* W$_{8}$Pt (I4/mmm), under 8 GPa pressure: LAK density of states within about 0.2 eV of the Fermi level 0.676 states/eV per atom